Computed values

1. HfTi3Co2Au2 (Cm), at 5 GPa: r²SCAN electronic DOS in a window of about ±0.4 eV centered on the Fermi energy 0.750 states/eV per atom
2. In4CdS3 (No. 13): GGA-PBEsol electronic DOS in a window of about ±0.4 eV centered on the Fermi energy 0.310 states/eV per atom
3. Ba3FeRuO8 (No. 160): GGA-PBEsol electronic DOS in a window of about ±0.4 eV centered on the Fermi energy 0.509 states/eV per atom, spin polarization around the Fermi energy 19.76 %, largest on-site spin moment 2.509 Bohr magnetons
4. ZrRuFeSn (No. 216): GGA-PBEsol electronic DOS in a window of about ±0.4 eV centered on the Fermi energy 0.372 states/eV per atom
5. ordered Sn0.375Si0.625C (No. 156): HSE06 electronic DOS in a window of about ±0.4 eV centered on the Fermi energy 0.146 states/eV per atom
6. TiNb11 (No. 71), external pressure of 8 GPa: vdW-DF3-opt2 electronic DOS in a window of about ±0.4 eV centered on the Fermi energy 1.406 states/eV per atom
7. WMoRu5Ir (No. 1): HSE06 electronic DOS in a window of about ±0.4 eV centered on the Fermi energy 0.628 states/eV per atom
8. RhCoRu2Ni2 (Cm), at 4 GPa: LDA electronic DOS in a window of about ±0.4 eV centered on the Fermi energy 1.478 states/eV per atom, spin polarization around the Fermi energy -5.38 %, largest on-site spin moment 1.029 Bohr magnetons
9. Sr3Fe2O4Cl2 (No. 139): HSEsol (remark: doubtful: the run may have ended in a false, metastable or unconverged electronic or spin state) electronic DOS in a window of about ±0.4 eV centered on the Fermi energy 0.075 states/eV per atom, spin polarization around the Fermi energy -99.92 %
10. Ni2Au3CuSn6 (No. 163), external pressure of 8 GPa: BEEF-vdW electronic DOS in a window of about ±0.4 eV centered on the Fermi energy 0.361 states/eV per atom
11. ordered In0.5Ga0.5As (No. 227): LDA electronic DOS in a window of about ±0.4 eV centered on the Fermi energy 0.546 states/eV per atom
12. MgIn2SiSn2 (No. 72), lattice fixed to that of MgIn2GaSn2: optB88-vdW electronic DOS in a window of about ±0.4 eV centered on the Fermi energy 0.366 states/eV per atom
13. Hf3TiBi2As2 (No. 156): WC electronic DOS in a window of about ±0.4 eV centered on the Fermi energy 0.374 states/eV per atom
14. Hf3ZrSe3Te5 (P3m1), at 3 GPa: HSE06+D3(BJ) electronic DOS in a window of about ±0.4 eV centered on the Fermi energy 0.178 states/eV per atom
15. Y2Pd12BiAs (No. 139): GGA-PBEsol electronic DOS in a window of about ±0.4 eV centered on the Fermi energy 0.475 states/eV per atom
16. Fe2CoMn3 (P2/m): AM05 electronic DOS in a window of about ±0.4 eV centered on the Fermi energy 1.316 states/eV per atom, largest on-site spin moment 0.978 Bohr magnetons